* step in which adsorbed RuCl4 and adsorbed AlCl2 react to give adsorbed AlCl3 and adsorbed RuCl3 on Al-terminated RuAl(100): harmonic transition-state theory on r2SCAN+rVV10//rev-vdW-DF2 (remark: the same calculation in rev-vdW-DF2 missed its lab check on barriers; a bond is so stretched that an adsorbate may be little more than its pieces; the saddle is only one stage's, and another may be higher; DFT didn't follow the whole path) log10 of the reverse rate coefficient in s⁻¹ per surface site at 300 °C, for unit coverages of the reacting species 2.5
* Ga_BV_N in an unsupported honeycomb BN monolayer (h-BN): HSE06 hybrid DFT favoured charge state q for E_F in the middle of the gap 0.00 e, stable charge state, max. 1 e, lowest accessible stable charge state q -1 e
* Cl adatom overlayer on Mo(321), cell cross-section 1.11 nm^2: rev-vdW-DF2 E_form per adsorbate (mean, 12.6 nm⁻², Cl2(g) reference) -2.35 eV, E_form per adsorbate (mean, 13.5 nm⁻², Cl2(g) reference) -2.22 eV
* step in which adsorbed CHCHCHCHCHC and adsorbed O react to give adsorbed CCHCHCHCHC and adsorbed OH on Rh(111): rev-vdW-DF2 (remark: this method missed its lab check) activation energy relative to the separately adsorbed reactants 1.35 eV
* amorphous-phase InGaZnO4, O atom (bonded to 1 In and 3 Zn; 2.32 Å from the defect) at an O vacancy holding one H (charge -1; as H on metal; the missing O was bonded to 1 In and 3 Zn; nearest metals In at 1.4 Å, Zn at 2.2 Å, Zn at 2.4 Å, Zn at 3.0 Å and In at 3.2 Å): r2SCAN meta-GGA (remark: such values missed their lab check; a learned potential made the glass; metals trap two of the electrons, and in HSE06 such forms are almost never as stable as charge +1; includes a lasting rearrangement of the glass) nuclear quadrupole coupling constant C_Q of ¹⁷O -2.53 MHz, electric field gradient asymmetry parameter 0.85
* rhombohedral aluminium fluoride, Be on the Al site: HSE06 hybrid DFT (remark: a lower state may be missing; not checked against measurements) FWHM at room temperature of the luminescence from electron capture by a centre of charge 0 1.12 eV
* the reaction Ta(NH)I5* → TaI5* + NH* on N-terminated ε-TaN(10-11): harmonic transition-state theory on optB88-vdW//rev-vdW-DF2 (remark: the same calculation in rev-vdW-DF2 missed its lab check on barriers; a pose with a barely broken bond is lower; the path may rise further; the barrier may be far too high, as the path may not begin at the reactant's lowest pose; only an estimate, as no saddle converged; a reactant or product has no intact minimum) log10 of the forward rate coefficient in s⁻¹ at 200 °C 10.7, log10 of the forward rate coefficient in s⁻¹ at 300 °C 11.1, log10 of the forward rate coefficient in s⁻¹ at 400 °C 11.4
* amorphous Al2O3 surface at a coverage of 7.2 OH per nm², Cl atom (in Cl3Hf; bonded to Hf; Cl-Hf 2.36 Å) of the adsorbed product of the step O-H* + HfCl4 → O-HfCl3* + HCl, adsorbate coverage of 0.90 per nm²: r2SCAN on r2SCAN+rVV10 geometries (remark: one small patch, and a learned potential made the glass; the surface is metastable, as it has a lower form; the product may have lower forms) ground-state partial charge on Cl from Bader analysis -0.63 e, Bader atomic charge q(Cl) in the core-hole final state, hole charge counted 0.09 e, adsorbate's uptake of Bader electrons in response to core ionisation (overstates the charge transfer) 0.22
* amorphous mixed oxide of indium, gallium and zinc in the atomic proportions 4:1:1, O atom (bonded to 2 In and 2 Zn; 3.71 Å from the defect) at interstitial H (charge -1; as H on metal; nearest metals Zn at 1.8 Å, In at 1.8 Å, In at 2.8 Å, Ga at 2.9 Å and In at 3.0 Å): HSE06 on r2SCAN geometries (remark: such values missed their lab check; a learned potential made the glass; usually not the lowest form at this charge) nuclear quadrupole coupling constant C_Q of ¹⁷O 2.89 MHz
* monoclinic hafnia (P21/c, #14), defect pair of H in an interstitial position and N on the O site, 3-fold Hf-coordinated O site, mean distance 2.08 Å, total magnetic moment 0 μB for q = +2 and 1 μB for q = +1: HISS (remark: a lower electronic state was found; one charge is never the lowest (negative U); such values missed their lab check) Franck–Condon energy E_FC in final charge state +2, from the ground-state geometry of initial charge state +1 3.62 eV, Franck–Condon energy E_FC in final charge state +1, from the ground-state geometry of initial charge state +2 3.88 eV
* the gas-phase dissociative electron attachment e⁻ + In(iPr)3 → In(iPr)2⁻ + iPr: PBE0-D3(BJ)//ωB97X-D3(BJ) (remark: not checked against measurements) thermodynamic threshold energy at 0 K 0.77 eV
* gas-phase reaction Lu(OEt)3 → Lu(OEt)2 + OEt: ωB97M(2)//PBE0-D3(BJ) (remark: not checked against measurements) bond dissociation enthalpy at 298 K 432.6 kJ mol⁻¹
* surface reaction CH3C_ads → CH2C_ads + H_ads on single-crystal Ru(0001): RPBE//rev-vdW-DF2 activation barrier relative to the adsorbed reactant 0.64 eV
* oxygen-vacancy–nitrogen complex near the interface of an amorphous Al2O3 film on amorphous InGaZn4O7, in the amorphous InGaZn4O7, 6.4 Å away from interface 1: HSE06 hybrid DFT (remark: one site in one model; this method missed its lab check) isotropic hyperfine coupling constant A_iso of the 14N nucleus with the most spin density, charge state +2 38.5 MHz
* LaF3 (0001), reaction La(CH3COO)2* + F* + CH3COOH(g) → La(CH3COO)3* + HF(g) at a top La atom (originally bonded to 9 F), 1.33 nm^2 surface supercell: r2SCAN+rVV10 (remark: not checked against measurements) reaction energy of the ligand's uptake -0.08 eV
* carbon incorporated substitutionally at one lattice site 1.9 Å into ferromagnetic cobalt from its (0001) surface, C moves off-site on relaxation: r2SCAN+rVV10 on rescaled rev-vdW-DF2 geometries (remark: the same calculation in rev-vdW-DF2 missed its lab check on pure metals) energy of substituting carbon from gaseous CH4 less 2 H2 for cobalt, with the removed atom going to ferromagnetic solid cobalt 3.98 eV, E_segr from a like site at 4.0 Å depth to this site (negative if exothermic) -0.09 eV